compound & space group & functional & average volume per atom [Å3/atom] \\
\hline
cubic PtFeCo$_6$ & Fm-3m, No. 225 & PET-OMat-S (machine-learned potential) & 11.7 \\
tetragonal Sr$_2$ZrTiO$_6$ & I4/m, No. 87 & r²SCAN & 12.9 \\